1. tetragonal Ta4CoP in I422, V_{P}[0], 24-atom cell, chemical potentials of the pure elements: MACE-MPA-0 (machine-learned potential) E_f 4.5 eV
2. orthorhombic potassium cyanide in Pmmn, (001) slab, 15.8-Å-thick slab: MVS E_vac − E_VBM 6.7 eV
3. orthorhombic Sr2CaAu in Cmcm: OFR2 D(E) averaged from about 0.4 eV below to about 0.4 eV above E_F 0.946 states/eV per atom
4. tetragonal Zr4NiGa in I422, (100) slab, 10.0-Å-thick slab: r2SCAN+rVV10 D(E) averaged from about 0.2 eV below to about 0.2 eV above E_F 1.157 states/eV per atom
5. triclinic PbSi4Ge4C in P1: hybrid DFT (HSE06) average volume per atom 20 Å³ per atom
6. monoclinic Hf5Ni in P2/m: DFT-PBEsol D(E) averaged from about 0.4 eV below to about 0.4 eV above E_F 1.124 states/eV per atom
7. rhombohedral Y2Co3Ge in R-3m, C_{i}[0], supercell size: 24 atoms: DFT (LDA) spin polarisation of the electronic states near the Fermi level -1.32 %, total spin moment m_s of the cell 0.256 μ_B, max. atomic spin moment m_s 0.106 μ_B
8. orthorhombic ScZr2Co in Pnma, (110) slab, 7.6-Å-thick slab: PET-OMAD-S (machine-learned potential) surface energy 1.6 J/m²
9. GdHg, (110) film, thickness ≈ 13 Å: DFT-PBEsol lattice parameter a 3.691 Å, lattice constant b 5.220 Å, average nearest-neighbor distance 3.157 Å, geometric thickness (center to center of the outermost atoms) 10.40 Å
10. tetragonal Rb2NiBr5 in I4mm, (100) slab, 18.6-Å-thick slab: DFT-PBEsol E_vac − E_VBM 5.9 eV
11. Cs2Tl3Cl5 in C2/m, (100) surface, 20.0 Å film: HISS (remark: doubtful: it includes the strain energy of another functional's geometry) surface energy 0.2 J/m²
12. hexagonal Pd3Ni3Ge2Si in P-62m, (10-10) slab, 5.4-Å-thick slab: hybrid DFT (HSE06) work function φ 4.6 eV
13. tetragonal Pb3Sn2SeTe4 in I4/mmm, (110) slab, 6.3-Å-thick slab: optB88-vdW E_vac − E_VBM 4.5 eV
14. hexagonal Zr5AgSn3 in P63/mcm, V_{Ag}[0], supercell size: 36 atoms: hybrid DFT (HSE06) D(E) averaged from about 0.4 eV below to about 0.4 eV above E_F 0.559 states/eV per atom
15. Y3ScO6 in R-3: hybrid DFT (HSE06) lattice parameter a 9.419 Å, unit-cell parameter c 10.95 Å
16. RbNaMgO2 in C2/c, (001) surface, 4.6 Å film: DFT (r2SCAN) surface energy 0.7 J/m²
17. tetragonal HfMn2Pt9 in P4/mmm: r2SCAN+rVV10 D(E) averaged from about 0.4 eV below to about 0.4 eV above E_F 0.626 states/eV per atom, spin polarisation of the electronic states near the Fermi level 20.16 %, max. atomic spin moment m_s 4.150 μ_B
18. hexagonal V4InC2Sb in P-6m2, (11-20) slab, 6.1-Å-thick slab: PET-OMAD-S (machine-learned potential) surface energy 2.1 J/m²
19. orthorhombic HfTiNiSi2 in Pmc21: MS-B86bl computed bandgap energy 0.0 eV
20. monoclinic bismuth diselenide in C2/m: r2SCAN+D3(BJ) average volume per atom 28 Å³ per atom
21. tetragonal MgAu5Cu4 in P4/mmm, (101) slab, 12.4-Å-thick slab: DFT (r2SCAN) work function φ 4.5 eV
22. tetragonal Sc4ZrZn in P4/mmm: PET-MAD-S 1.6 (machine-learned potential) isotropic shear modulus μ (Hill approximation) 29.09 GPa, VRH Young's modulus 74.26 GPa, single-crystal elastic constant C11 97.24 GPa, single-crystal elastic constant C12 27.18 GPa, single-crystal elastic constant C13 42.94 GPa, single-crystal elastic constant C33 77.37 GPa
23. monoclinic Pb4Sn4S2TeSe5 in Pm: DFT-PBEsol average volume per atom 27 Å³ per atom
24. monoclinic Sn2Ge7Si3 in Cm, Al_{Sn} (next to 3 Ge and 1 Si), 1-in-6 replacement: DFT (r2SCAN) lattice parameter a 15.15 Å, lattice constant b 4.008 Å, unit-cell parameter c 9.703 Å, avg. dopant–NN distance (4 neighbors) 2.437 Å, per-atom volume change ΔV/V_0 -1.405 %
25. orthorhombic YAgSe2 in P212121, (001) slab, 20.4-Å-thick slab: hybrid DFT (HSE06) surface energy 0.5 J/m²
26. orthorhombic TaW3Nb in Fmm2: PBEsol+DMFT largest long-lived d-shell local moment in the paramagnetic state 0.079 μ_B, highest instantaneous on-site magnetic moment of the d electrons 1.710 μ_B, quasiparticle mass enhancement 1.020
27. scandium oxide chloride, sheet: DFT (r2SCAN) E_vac − E_CBM 3.9 eV
28. trigonal SnGe2Si5 in P3m1, Ge_{i}[0], supercell size: 48 atoms: GFN1-xTB (tight binding) D(E) averaged from about 0.4 eV below to about 0.4 eV above E_F 0.220 states/eV per atom
29. Au2Ag in Cmcm, (100) surface, 6.1 Å film: DFT-PBEsol work function φ 4.9 eV
30. monoclinic Mg3MoN4 in C2/m, V_{N}[0] (site 2 of 3), 48-atom cell, chemical potentials of the pure elements: hybrid DFT (HSE06) (remark: doubtful: it includes the strain energy of another functional's geometry) E_f 2.9 eV
31. tetragonal HfTi3Cu2 in P4mm, V_{Ti}[0] (12-fold site), supercell size: 24 atoms: HISS D(E) averaged from about 0.4 eV below to about 0.4 eV above E_F 0.604 states/eV per atom
32. orthorhombic BaNi2Ga2 in Cmcm, B_{i}[0], 30-atom cell, chemical potentials of the pure elements: BEEF-vdW (remark: doubtful: it includes the strain energy of another functional's geometry) E_f 0.4 eV